- an isolated pair of neutral Ru and Os atoms, lowest electronic state found, classical scattering by the repulsive part of the potential, by centre-of-mass energy: scalar-relativistic MP2 (remark: not checked against measurements; far from CCSD(T), as second order isn't enough) σ_MT(E = 100 eV) 4.77 Å²
- pair of neutral Al and Rb atoms in vacuum, lowest electronic state found, classical scattering by the repulsive part of the potential, by centre-of-mass energy: scalar-relativistic r²SCAN (remark: not checked against measurements) σ_MT(E = 100 eV) 3.91 Å², σ_MT(E = 300 eV) 2.12 Å², σ_MT(E = 1000 eV) 1.02 Å², σ_MT(E = 3000 eV) 0.466 Å²
- pair of neutral Sb and Xe atoms in vacuum, lowest electronic state found, classical scattering by the repulsive part of the potential, by centre-of-mass energy: scalar-relativistic PBE0 (remark: not checked against measurements) σ_MT(E = 100 eV) 6.21 Å², σ_MT(E = 300 eV) 3.86 Å², σ_MT(E = 1000 eV) 2.16 Å², σ_MT(E = 3000 eV) 1.14 Å²
- an isolated pair of neutral Na and Re atoms, lowest electronic state found, classical scattering by the repulsive part of the potential, by centre-of-mass energy: scalar-relativistic r²SCAN (remark: not checked against measurements) σ_MT(E = 100 eV) 3.63 Å², σ_MT(E = 300 eV) 2.14 Å², σ_MT(E = 1000 eV) 1.10 Å², σ_MT(E = 3000 eV) 0.553 Å²
- pair of neutral S and Ca atoms in vacuum, lowest electronic state found, classical scattering by the repulsive part of the potential, by centre-of-mass energy: scalar-relativistic LDA (remark: not checked against measurements) σ_MT(E = 100 eV) 3.31 Å², σ_MT(E = 300 eV) 1.94 Å², σ_MT(E = 1000 eV) 0.860 Å², σ_MT(E = 3000 eV) 0.375 Å²
- pair of neutral Se and Kr atoms in vacuum, lowest electronic state found, classical scattering by the repulsive part of the potential, by centre-of-mass energy: scalar-relativistic LDA (remark: not checked against measurements) σ_MT(E = 100 eV) 4.49 Å², σ_MT(E = 300 eV) 2.72 Å², σ_MT(E = 1000 eV) 1.45 Å², σ_MT(E = 3000 eV) 0.760 Å²
- pair of neutral Mn and Ag atoms in vacuum, lowest electronic state found, classical scattering by the repulsive part of the potential, by centre-of-mass energy: scalar-relativistic LDA (remark: not checked against measurements) σ_MT(E = 100 eV) 4.02 Å², σ_MT(E = 300 eV) 2.49 Å², σ_MT(E = 1000 eV) 1.38 Å², σ_MT(E = 3000 eV) 0.742 Å²
- pair of neutral H and Sr atoms in vacuum, lowest electronic state found, classical scattering by the repulsive part of the potential, by centre-of-mass energy: scalar-relativistic LDA (remark: not checked against measurements) σ_MT(E = 100 eV) 1.11 Å², σ_MT(E = 300 eV) 0.478 Å², σ_MT(E = 1000 eV) 0.156 Å², σ_MT(E = 3000 eV) 0.0493 Å²
- an isolated pair of neutral Mo and Xe atoms, lowest electronic state found, classical scattering by the repulsive part of the potential, by centre-of-mass energy: scalar-relativistic PBE0 (remark: not checked against measurements) σ_MT(E = 100 eV) 5.77 Å², σ_MT(E = 300 eV) 3.61 Å², σ_MT(E = 1000 eV) 1.95 Å², σ_MT(E = 3000 eV) 1.05 Å²
- an isolated pair of neutral Ar and W atoms, lowest electronic state found, classical scattering by the repulsive part of the potential, by centre-of-mass energy: scalar-relativistic CCSD(T) (remark: not checked against measurements) σ_MT(E = 100 eV) 4.30 Å², σ_MT(E = 300 eV) 2.63 Å², σ_MT(E = 1000 eV) 1.41 Å², σ_MT(E = 3000 eV) 0.725 Å²
- an isolated pair of neutral C and Cs atoms, lowest electronic state found, classical scattering by the repulsive part of the potential, by centre-of-mass energy: scalar-relativistic r²SCAN (remark: not checked against measurements) σ_MT(E = 100 eV) 3.15 Å², σ_MT(E = 300 eV) 1.75 Å², σ_MT(E = 1000 eV) 0.812 Å², σ_MT(E = 3000 eV) 0.351 Å²
- pair of neutral S and Sn atoms in vacuum, lowest electronic state found, classical scattering by the repulsive part of the potential, by centre-of-mass energy: scalar-relativistic PBE0 (remark: not checked against measurements) σ_MT(E = 100 eV) 4.13 Å², σ_MT(E = 300 eV) 2.48 Å², σ_MT(E = 1000 eV) 1.31 Å², σ_MT(E = 3000 eV) 0.630 Å²
- pair of neutral Cr and Cu atoms in vacuum, lowest electronic state found, classical scattering by the repulsive part of the potential, by centre-of-mass energy: scalar-relativistic r²SCAN (remark: not checked against measurements) σ_MT(E = 100 eV) 3.24 Å², σ_MT(E = 300 eV) 1.97 Å², σ_MT(E = 1000 eV) 1.05 Å², σ_MT(E = 3000 eV) 0.552 Å²
- pair of neutral Ba and Os atoms in vacuum, lowest electronic state found, classical scattering by the repulsive part of the potential, by centre-of-mass energy: scalar-relativistic CCSD(T) (remark: not checked against measurements) σ_MT(E = 100 eV) 5.59 Å²
- pair of neutral Ca and Co atoms in vacuum, lowest electronic state found, classical scattering by the repulsive part of the potential, by centre-of-mass energy: scalar-relativistic MP2 (remark: not checked against measurements; less sure, as one determinant describes the pair poorly; far from CCSD(T), as second order isn't enough) σ_MT(E = 100 eV) 2.90 Å², σ_MT(E = 300 eV) 1.80 Å², σ_MT(E = 1000 eV) 0.987 Å², σ_MT(E = 3000 eV) 0.484 Å²
- pair of neutral Ti and Hg atoms in vacuum, lowest electronic state found, classical scattering by the repulsive part of the potential, by centre-of-mass energy: scalar-relativistic CCSD(T) (remark: not checked against measurements) σ_MT(E = 100 eV) 4.65 Å²
- pair of neutral H and F atoms in vacuum, lowest electronic state found, classical scattering by the repulsive part of the potential, by centre-of-mass energy: scalar-relativistic LDA (remark: not checked against measurements) σ_MT(E = 100 eV) 0.361 Å², σ_MT(E = 300 eV) 0.155 Å², σ_MT(E = 1000 eV) 0.0422 Å²
- pair of neutral Na and Ge atoms in vacuum, lowest electronic state found, classical scattering by the repulsive part of the potential, by centre-of-mass energy: scalar-relativistic ωB97M-V (remark: not checked against measurements) σ_MT(E = 100 eV) 2.87 Å², σ_MT(E = 300 eV) 1.70 Å², σ_MT(E = 1000 eV) 0.817 Å², σ_MT(E = 3000 eV) 0.372 Å²
- pair of neutral Be and Y atoms in vacuum, lowest electronic state found, classical scattering by the repulsive part of the potential, by centre-of-mass energy: scalar-relativistic CCSD(T) (remark: not checked against measurements; less sure, as one determinant describes the pair poorly) σ_MT(E = 100 eV) 2.36 Å², σ_MT(E = 300 eV) 1.22 Å², σ_MT(E = 1000 eV) 0.522 Å², σ_MT(E = 3000 eV) 0.204 Å²
- pair of neutral Ag and In atoms in vacuum, lowest electronic state found, classical scattering by the repulsive part of the potential, by centre-of-mass energy: scalar-relativistic MP2 (remark: not checked against measurements) σ_MT(E = 100 eV) 5.39 Å², σ_MT(E = 300 eV) 3.50 Å²
- pair of neutral Li and Na atoms in vacuum, lowest electronic state found, classical scattering by the repulsive part of the potential, by centre-of-mass energy: scalar-relativistic Hartree-Fock (remark: not checked against measurements) σ_MT(E = 100 eV) 1.25 Å², σ_MT(E = 300 eV) 0.540 Å², σ_MT(E = 1000 eV) 0.167 Å², σ_MT(E = 3000 eV) 0.0506 Å²
- pair of neutral Ge and Ba atoms in vacuum, lowest electronic state found, classical scattering by the repulsive part of the potential, by centre-of-mass energy: scalar-relativistic CCSD(T) (remark: not checked against measurements) σ_MT(E = 100 eV) 5.14 Å², σ_MT(E = 300 eV) 3.14 Å², σ_MT(E = 1000 eV) 1.73 Å², σ_MT(E = 3000 eV) 0.903 Å²
- pair of neutral In and W atoms in vacuum, lowest electronic state found, classical scattering by the repulsive part of the potential, by centre-of-mass energy: scalar-relativistic MP2 (remark: not checked against measurements; less sure, as one determinant describes the pair poorly) σ_MT(E = 100 eV) 5.49 Å², σ_MT(E = 300 eV) 3.52 Å²
- an isolated pair of neutral Sn and Ba atoms, lowest electronic state found, classical scattering by the repulsive part of the potential, by centre-of-mass energy: scalar-relativistic PBE0 (remark: not checked against measurements) σ_MT(E = 100 eV) 6.11 Å², σ_MT(E = 300 eV) 3.80 Å², σ_MT(E = 1000 eV) 2.13 Å², σ_MT(E = 3000 eV) 1.13 Å²
- pair of neutral Ga and Se atoms in vacuum, lowest electronic state found, classical scattering by the repulsive part of the potential, by centre-of-mass energy: scalar-relativistic MP2 (remark: not checked against measurements) σ_MT(E = 100 eV) 3.77 Å², σ_MT(E = 300 eV) 2.38 Å²
- pair of neutral La and Pt atoms in vacuum, lowest electronic state found, classical scattering by the repulsive part of the potential, by centre-of-mass energy: scalar-relativistic r²SCAN (remark: not checked against measurements) σ_MT(E = 100 eV) 5.46 Å², σ_MT(E = 300 eV) 3.76 Å², σ_MT(E = 1000 eV) 2.26 Å², σ_MT(E = 3000 eV) 1.28 Å²
- pair of neutral Cr and Tc atoms in vacuum, lowest electronic state found, classical scattering by the repulsive part of the potential, by centre-of-mass energy: scalar-relativistic r²SCAN (remark: not checked against measurements) σ_MT(E = 100 eV) 3.52 Å², σ_MT(E = 300 eV) 2.32 Å², σ_MT(E = 1000 eV) 1.34 Å², σ_MT(E = 3000 eV) 0.700 Å²
- pair of neutral S and Re atoms in vacuum, lowest electronic state found, classical scattering by the repulsive part of the potential, by centre-of-mass energy: scalar-relativistic LDA (remark: not checked against measurements) σ_MT(E = 100 eV) 3.94 Å², σ_MT(E = 300 eV) 2.50 Å², σ_MT(E = 1000 eV) 1.34 Å², σ_MT(E = 3000 eV) 0.688 Å²
- an isolated pair of neutral Na and Mg atoms, lowest electronic state found, classical scattering by the repulsive part of the potential, by centre-of-mass energy: scalar-relativistic LDA (remark: not checked against measurements) σ_MT(E = 100 eV) 2.29 Å², σ_MT(E = 300 eV) 1.25 Å², σ_MT(E = 1000 eV) 0.495 Å², σ_MT(E = 3000 eV) 0.198 Å²
- pair of neutral Fe and Rb atoms in vacuum, lowest electronic state found, classical scattering by the repulsive part of the potential, by centre-of-mass energy: scalar-relativistic PBE0 (remark: not checked against measurements) σ_MT(E = 100 eV) 3.79 Å², σ_MT(E = 300 eV) 2.38 Å², σ_MT(E = 1000 eV) 1.31 Å², σ_MT(E = 3000 eV) 0.663 Å²
- pair of neutral Na and Bi atoms in vacuum, lowest electronic state found, classical scattering by the repulsive part of the potential, by centre-of-mass energy: scalar-relativistic CCSD(T) (remark: not checked against measurements; less sure, as one determinant describes the pair poorly) σ_MT(E = 300 eV) 2.43 Å², σ_MT(E = 1000 eV) 1.24 Å², σ_MT(E = 3000 eV) 0.612 Å²
- pair of neutral Cr and Bi atoms in vacuum, lowest electronic state found, classical scattering by the repulsive part of the potential, by centre-of-mass energy: scalar-relativistic PBE0 (remark: not checked against measurements) σ_MT(E = 100 eV) 5.01 Å², σ_MT(E = 300 eV) 3.09 Å², σ_MT(E = 1000 eV) 1.67 Å², σ_MT(E = 3000 eV) 0.902 Å²